DFT results

| formula | symmetry | case | method | remark | ¹¹B isotropic HFCC [MHz] | ¹¹B anisotropic hyperfine constant b (A∥ = a + 2b) [MHz] |
|---|---|---|---|---|---|---|
| h-BN | P6<sub>3</sub>/mmc, #194 | beryllium dopant on a boron site, at the measured lattice, charge 0, spin 1/2, about C2v symmetry, nucleus: B with 3 N at 1.44 to 1.45 Å, 1.44 Å from the atom with the most spin, mean of 2 alike | DFT-HSE06 | in a test radical the isotropic part was over 25% off the all-electron value | -15.9 | 2.51 |